At the GGA-PBEsol level, Co3WTi4 in P4/mmm shows an elastic stiffness constant C33 of 313.4 GPa, an elastic stiffness constant C44 of 58.76 GPa, a polycrystalline Poisson's ratio ν (Hill average) of 0.366, a polycrystalline longitudinal sound velocity of 5.633 km s⁻¹, a shear sound speed (polycrystalline) of 2.592 km s⁻¹ and a Debye temperature derived from elastic moduli of 366.0 K.